Calculated properties

compound & space group & method & result \\
\hline
Zn3P2 & Ia-3 & r2SCAN & electron density-of-states effective mass 0.70 m0; N$_{c}$ at 300 K 1.5e+19 cm⁻³; energy separation between the two lowest conduction bands 0.00 eV; hole mass 0.42 m0; m*$_{DOS}$,h 1.4 m0; effective valence band density of states (300 K) 4.1e+19 cm⁻³ \\
Cr$_{2}$Ti$_{3}$V(PO$_{4}$)$_{6}$ & P1, #1 & r2SCAN+U & electron density-of-states effective mass 13 m0; N$_{c}$ at 300 K 1.2e+21 cm⁻³; ΔE to next CB (same spin) 0.01 eV; energy separation to the opposite-spin conduction band minimum 0.13 eV; m*$_{DOS}$,h 14 m0; effective valence band density of states (300 K) 1.4e+21 cm⁻³ \\
SrMn(SeO$_{4}$)$_{2}$ & R-3, #148 & r2SCAN+U & electron density-of-states effective mass 0.31 m0; N$_{c}$ at 300 K 4.3e+18 cm⁻³; ΔE to next CB (same spin) 1.40 eV; energy separation to the opposite-spin conduction band minimum 0.23 eV; hole mass 6.5 m0; m*$_{DOS}$,h 7.4 m0 \\
Sr$_{3}$B$_{6}$O$_{11}$(OH)$_{2}$ & P-1, #2 & r2SCAN & electron density-of-states effective mass 0.62 m0; N$_{c}$ at 300 K 1.2e+19 cm⁻³; energy separation between the two lowest conduction bands 0.52 eV; hole mass 9.5 m0; m*$_{DOS}$,h 12 m0; effective valence band density of states (300 K) 1e+21 cm⁻³ \\
Pb2SiS4 & P21/c & r2SCAN & electron density-of-states effective mass 1.7 m0; N$_{c}$ at 300 K 5.7e+19 cm⁻³; energy separation between the two lowest conduction bands 0.00 eV; hole mass 2.4 m0; m*$_{DOS}$,h 4.5 m0; effective valence band density of states (300 K) 2.4e+20 cm⁻³ \\
Ba2CaCoFe2F14 & C2/c & r2SCAN+U & electron density-of-states effective mass 27 m0; N$_{c}$ at 300 K 3.6e+21 cm⁻³; ΔE to next CB (same spin) 0.00 eV; energy separation to the opposite-spin conduction band minimum 1.82 eV; m*$_{DOS}$,h 23 m0; effective valence band density of states (300 K) 2.7e+21 cm⁻³ \\
RbKAu$_{4}$As$_{2}$ & I-4, #82 & r2SCAN+rVV10 & electron density-of-states effective mass 1.2 m0; N$_{c}$ at 300 K 3.2e+19 cm⁻³; energy separation between the two lowest conduction bands 0.82 eV; hole mass 0.30 m0; m*$_{DOS}$,h 1.1 m0; effective valence band density of states (300 K) 2.9e+19 cm⁻³ \\
Ca$_{4}$Bi$_{2}$Te & I-42d, #122 & r2SCAN+rVV10 & electron density-of-states effective mass 5.2 m0; N$_{c}$ at 300 K 3e+20 cm⁻³; energy separation between the two lowest conduction bands 0.00 eV; hole mass 0.41 m0; m*$_{DOS}$,h 0.65 m0; effective valence band density of states (300 K) 1.3e+19 cm⁻³ \\
RbNaTcCl$_{6}$ & P-31c, #163 & r2SCAN+rVV10 & electron density-of-states effective mass 14 m0; N$_{c}$ at 300 K 1.3e+21 cm⁻³; ΔE to next CB (same spin) 0.00 eV; hole mass 6.3 m0; m*$_{DOS}$,h 5.8 m0; effective valence band density of states (300 K) 3.5e+20 cm⁻³ \\
CuFe(PO$_{4}$)$_{2}$ & R3, #146 & r2SCAN+U & electron density-of-states effective mass 7.5 m0; N$_{c}$ at 300 K 5.1e+20 cm⁻³; ΔE to next CB (same spin) 0.00 eV; energy separation to the opposite-spin conduction band minimum 0.08 eV; hole mass 3.3 m0; m*$_{DOS}$,h 5.6 m0 \\
KSO$_{2}$Cl & P2$_{1}$, #4 & r2SCAN & electron density-of-states effective mass 8.2 m0; N$_{c}$ at 300 K 5.9e+20 cm⁻³; energy separation between the two lowest conduction bands 0.02 eV; hole mass 7.7 m0; m*$_{DOS}$,h 10 m0; effective valence band density of states (300 K) 8.4e+20 cm⁻³ \\
Na5NiO2(CO3) & Pmm2 & r2SCAN+U & electron density-of-states effective mass 0.80 m0; N$_{c}$ at 300 K 1.8e+19 cm⁻³; ΔE to next CB (same spin) 0.68 eV; m*$_{DOS}$,h 19 m0; effective valence band density of states (300 K) 2e+21 cm⁻³; VB1–VB2 splitting in the spin channel of the VBM 0.46 eV \\
CsRb$_{2}$Sb$_{2}$Br$_{9}$ & P-3m1, #164 & r2SCAN+rVV10 & electron density-of-states effective mass 1.2 m0; N$_{c}$ at 300 K 3.1e+19 cm⁻³; energy separation between the two lowest conduction bands 0.18 eV; hole mass 0.80 m0; m*$_{DOS}$,h 1.6 m0; effective valence band density of states (300 K) 4.9e+19 cm⁻³ \\
Na$_{5}$Sm$_{4}$Si$_{4}$O$_{16}$F & I-4, #82 & r2SCAN & electron density-of-states effective mass 0.52 m0; N$_{c}$ at 300 K 9.4e+18 cm⁻³; energy separation between the two lowest conduction bands 1.00 eV; hole mass 11 m0; m*$_{DOS}$,h 12 m0; effective valence band density of states (300 K) 1.1e+21 cm⁻³ \\
C15H23NO5 & P1 & r2SCAN+rVV10 & electron density-of-states effective mass 7.2 m0; N$_{c}$ at 300 K 4.9e+20 cm⁻³; energy separation between the two lowest conduction bands 1.73 eV; hole mass 2.9 m0; m*$_{DOS}$,h 5.9 m0; effective valence band density of states (300 K) 3.6e+20 cm⁻³ \\
Hg4BeSe5 & I-4 & r2SCAN+rVV10 & electron density-of-states effective mass 0.023 m0; N$_{c}$ at 300 K 8.9e+16 cm⁻³; energy separation between the two lowest conduction bands 2.92 eV; hole mass 0.68 m0; m*$_{DOS}$,h 1.4 m0; effective valence band density of states (300 K) 4.2e+19 cm⁻³ \\